vdW-DF2 run on PbS4Sn3 (space group Pm-3m, cubic) finished: polycrystalline P-wave velocity = 3.960 km s⁻¹, isotropic aggregate V_S = 2.279 km s⁻¹, θ_D from the mean sound velocity = 245.2 K
vdW-DF-cx run on Br3CuGaI (space group Cm, monoclinic) finished: formation energy per atom = -0.81 eV/atom
PBEsol run on Al2GaInSb4 (space group R3m, rhombohedral), (11-20) face, 4.4-Å-thick slab finished: E_vac − E_CBM = 3.80 eV
PBE run on C2VZr (space group P4/mmm, tetragonal) (remark: doubtful: it includes the strain energy of another functional's geometry) finished: formation energy per atom = -0.49 eV/atom
PBEsol run on C2GeSi2Sn (space group P3m1, trigonal) finished: near-Fermi-level density of states (DOS, window half-width ≈ 0.2 eV) = 0.170 states/eV per atom
PBE run on InAu2Bi (space group P-6m2), (11-20) surface, 4.4 Å film (remark: doubtful: it includes the strain energy of another functional's geometry) finished: surface energy σ = 0.48 J m⁻²
PBE run on As5GaIn4 (space group Imm2, orthorhombic), (100) face, 6.5-Å-thick slab finished: mean distance to the closest neighbouring atom = 2.597 angstrom, separation of the film's two opposite outermost atomic planes = 4.899 angstrom, minimum nearest-neighbour distance = 2.458 angstrom
PBE+D3(BJ) run on Ga2SSe (space group P-6m2, hexagonal), Se_{Ga}^0 center (next to 1 Ga and 3 S), simulation box of 32 atoms finished: computed largest gap near E_F = 0.833 eV, computed ε(lowest unoccupied) − ε(highest occupied) = 0.000 eV
PBEsol run on Ga2Li2SeTe3 (space group Fmm2, orthorhombic) (remark: doubtful) finished: directionally averaged hole effective mass (harmonic mean) = 0.663 m0
PBE run on rocksalt CZr, (001) face, 18.7-Å-thick slab finished: computed E_gap = 0.00 eV
PBEsol run on CFeO2Sr (space group P4/mmm, tetragonal), N_{C} center, N doping level: 25% finished: near-Fermi-level density of states (DOS, window half-width ≈ 0.4 eV) = 0.399 states/eV per atom, near-E_F spin polarization = -28.10 %, net μ_spin per cell = 7.515 μB, largest local spin magnetic moment μ_spin = 1.978 μB
WC run on Sb2Se2Te (space group R-3m), sheet, 2 layers finished: effective mass of electrons = 0.09 m0
r2SCAN+D3(BJ) run on AlPSe4 (space group C2, monoclinic), Se_{P}^0 center, 36-site supercell, all Δμ = 0 relative to the elemental phases finished: formation energy = 2.39 eV
PBE run on As2SnTe2Ti (space group Imm2, orthorhombic), (100) face, 3.6-Å-thick slab finished: surface energy σ = 0.32 J m⁻²
PBEsol run on CuNi3Zn4 (space group I4/mmm, tetragonal), Ag_{Ni} center (next to 4 Ni and 8 Zn), 16.7% Ag doping, +1.6% biaxial strain in the (001) plane finished: near-Fermi-level density of states (DOS, window half-width ≈ 0.4 eV) = 0.411 states/eV per atom
PBEsol run on Nb2CO (space group R-3m), neutral C vacancy, 28-atom cell, from the pure elements finished: formation energy = 0.88 eV
HSE06@PBE run on Sn2S3Se (space group Cm), sheet, 3 layers finished: computed E_gap = 1.60 eV
PET-OMat-S (machine-learned potential) run on AsHgNaSb3Sc3 (space group R3m, rhombohedral) finished: K_0 = 37 GPa
PBE run on marcasite-type RuSb2 (space group Pnnm, orthorhombic), Ag_{Ru} center, 1-in-8 replacement finished: ΔE_sub = 1.32 eV
PW91 run on Ir3Ru7 (space group P3m1, trigonal) (remark: doubtful: it includes the strain energy of another functional's geometry) finished: formation energy per atom = -0.01 eV/atom
PBEsol run on Co3GeSi2Ti3 (space group P-6, hexagonal) finished: computed E_gap = 0.00 eV
rVV10 run on Ge2SSe (space group P21/m, monoclinic) finished: cell volume per atom = 23.6 Å³/atom
r2SCAN+SOC run on hcp Lu, (0001) face, 8.0-Å-thick slab (remark: doubtful: it includes the strain energy of another functional's geometry) finished: surface energy σ = 1.30 J m⁻²
PBE run on BCoFe (space group Fmmm, orthorhombic), (110) face, 5.3-Å-thick slab finished: vacuum work function = 4.10 eV
PBEsol run on GaVC2 (space group P3m1) (remark: without LO-TO splitting) finished: ω_max(Γ) = 693 cm⁻¹
PBE run on CsK3S4Se2 (space group Cm, monoclinic) (remark: doubtful: it includes the strain energy of another functional's geometry) finished: energy relative to the composition-weighted average of CsK3Se6 and CsK3S6 in their Cm forms = 5.157 meV atom⁻¹
PW91 run on GeTe (space group P63/mmc, hexagonal), (10-10) face, 7.4-Å-thick slab finished: E_vac − E_VBM = 4.25 eV
PET-OMat-S (machine-learned potential) run on As6Ga5In (space group P3m1, trigonal), Li_{i}^0 center, 36-site supercell, all Δμ = 0 relative to the elemental phases finished: formation energy = -0.35 eV
PBE+D3(BJ) run on Ag4Te3 (space group R-3m, rhombohedral) finished: near-Fermi-level density of states (DOS, window half-width ≈ 0.2 eV) = 0.551 states/eV per atom
PBEsol run on As2GaIn5N4 (space group P31m, trigonal), Se_{As} center, 1-in-6 replacement (remark: doubtful) finished: ΔE_sub = -0.76 eV
r2SCAN run on hexagonal Laves phase Al2Zr finished: lattice constant a = 5.275 angstrom, c = 8.740 angstrom; vs experiment: a = 5.282, c = 8.748 Å (Zn2Mg type)
LDA run on Mo3S5Se (space group Cm, monoclinic), Cl_{S} center (site 3 of 5), Cl doping level: 10% finished: computed largest gap near E_F = 0.588 eV, computed ε(lowest unoccupied) − ε(highest occupied) = 0.000 eV